## OsAl (Pm-3m, #221), Sb in solid solution, chemical potentials bounded by the elemental phases or spontaneous vacancy formation, competing compounds not considered
r2SCAN meta-GGA results
remark: this method missed its lab check; this route is in doubt
Os-rich equilibrium activation enthalpy of diffusion via V_Os, with its most stable site as the zero of energy: 5.06 eV
Os-rich equilibrium activation enthalpy of diffusion via V_Al, with its most stable site as the zero of energy: 5.97 eV
Al-rich equilibrium activation enthalpy of diffusion via V_Os, with its most stable site as the zero of energy: 3.42 eV
Al-rich equilibrium activation enthalpy of diffusion via V_Al, with its most stable site as the zero of energy: 7.86 eV